Calculated properties

r2SCAN-D4/SMD//B3LYP-D4 run on transformation of HCl plus Ga(OH)2(SbH2)(H2O) into GaCl(OH)2(H2O) plus SbH3 under aqueous conditions, 1 M undissociated species in pure water, implicit solvent only (remark: checked against only a few measurements) finished: free-energy change ΔG from reactants to products at 25 °C = -63.9 kJ/mol